First-principles data

compound, symmetry, functional, result
strontium gold germanide SrAuGe, "I41md, no. 109", DFT (r2SCAN), E_form -0.7 eV per atom
Ta-Fe-Al compound TaFeAl2, "P3m1, no. 156", DFT (r2SCAN), V/N 15 Å³/atom